Simulation summary

At the rev-vdW-DF2 level, the band of the As-H stretch of AsH2 bonded to Si (the higher in wavenumber of 2 such; one mode per cell) at the reacting site after the step AsH3(g) → AsH2* + H* (at the two atoms of one dimer (bare Si and bare Ge)) on clean (2 × 1) Si(001) surface (cell covering 2.4 square nanometres) (remark: the product may have lower forms) shows an average length of the stretching bonds of 1.540 angstrom.
At the r2SCAN+rVV10 level, the band of the Si-O stretch of O bonded to Ga and Si (one mode per cell) at the reacting site after the step O-H* + GaMe3 → O-GaMe2* + CH4 on α-cristobalite SiO2(101) with 4.9 single silanols per nm² (1.6 nm² cell) (remark: the product may have lower forms) shows an average length of the stretching bonds of 1.597 angstrom, an axial component of the bond's Cartesian interatomic force constant of 29.8 eV/Å² and a contribution of the assigned motion to the band of 70 %.
At the rev-vdW-DF2 level, the band of the antisymmetric N-H stretch of NH2 bonded to Si (the higher in wavenumber of 2 such; one mode per cell) on a-Si3N4 surface model with NH2 and NH terminations (areal densities of 4.3 and 4.3 nm⁻², respectively) (cell covering 1.2 square nanometres) (remark: one small patch, and a learned potential made the glass) shows an average length of the stretching bonds of 1.020 angstrom.